[transition-state theory on rev-vdW-DF2//r2SCAN+rVV10] α-cristobalite SiO2(101) with a single-silanol surface concentration of 4.9 × 10¹⁴ cm⁻², reaction O-H* + SiHMe(OEt)2 → O-SiHMe(OEt)* + EtOH (first ligand exchange), calculated in a cell of 1.63 square nanometers (remark: r2SCAN+rVV10 missed its lab check on barriers): log10 of the rate constant of crossing the barrier in s⁻¹ (from the adsorbed state, 100 °C) = -0.8, log10 of the rate constant of crossing the barrier in s⁻¹ (from the adsorbed state, 200 °C) = 2.1, log10 of the rate constant of crossing the barrier in s⁻¹ (from the adsorbed state, 300 °C) = 3.9, log10 of the rate constant of crossing the barrier in s⁻¹ (from the adsorbed state, 400 °C) = 5.3